Simulation summary

Compound; Space group; Case; Method; Volume [Å³ per atom]
stannite Cu2CdGeSe4; I-42m; -3.6% biaxial strain in the (001) plane; GGA-PBEsol; 22.1